DFT results

PdRuF₆ (R3̄), element: Ru by PBEsol+U+V -> mean U by linear response 4.80 eV, mean V to the ligands by linear response 1.14 eV, d share of the valence-band top by PBEsol+U+V 51 %
Ac₂CuTcO₆ (P2₁/c), element: Tc by PBEsol+U+V -> mean U by linear response 4.77 eV, mean V to the ligands by linear response 0.96 eV, d share of the valence-band top by PBEsol+U+V 24 %
KCuVF₇ (C2/c), element: Cu by PBEsol+U+V -> mean U by linear response 8.91 eV, mean V to the ligands by linear response 1.09 eV, d share of the valence-band top by PBEsol+U+V 53 %
LaCoO3 (R-3c), element: Co by PBEsol+U+V -> mean U by linear response 8.18 eV, mean V to the ligands by linear response 1.01 eV, d share of the valence-band top by PBEsol+U+V 3 %
perovskite YMnO₃, element: Mn by PBEsol+U+V -> mean U by linear response 7.18 eV, mean V to the ligands by linear response 1.06 eV, d share of the valence-band top by PBEsol+U+V 28 %
orthorhombic BiCrO₃, element: Cr by PBEsol+U+V -> mean U by linear response 6.46 eV, mean V to the ligands by linear response 1.01 eV, d share of the valence-band top by PBEsol+U+V 8 %
Dy₂CoRuO₆ (P2₁/c), element: Co by PBEsol+U+V -> mean U by linear response 8.11 eV, mean V to the ligands by linear response 0.83 eV, d share of the valence-band top by PBEsol+U+V 31 %
NiPt₃O₆ (Cmmm), element: Ni by PBEsol+U+V -> mean U by linear response 7.66 eV, mean V to the ligands by linear response 0.65 eV, d share of the valence-band top by PBEsol+U+V 74 %
CuMnF₄ (C2/m), element: Mn by PBEsol+U+V -> mean U by linear response 6.59 eV, mean V to the ligands by linear response 1.14 eV, d share of the valence-band top by PBEsol+U+V 50 %
RhTeCl (C2/m), element: Rh by PBEsol+U+V -> mean U by linear response 6.00 eV, mean V to the ligands by linear response 0.50 eV, d share of the valence-band top by PBEsol+U+V 34 %
RbLiOs₂O₆ (P6₃/mmc), element: Os by PBEsol+U+V -> mean U by linear response 4.79 eV, mean V to the ligands by linear response 1.30 eV, d share of the valence-band top by PBEsol+U+V 35 %
KNiO₂ (Ima2), element: Ni by PBEsol+U+V -> mean U by linear response 7.83 eV, mean V to the ligands by linear response 1.68 eV, d share of the valence-band top by PBEsol+U+V 11 %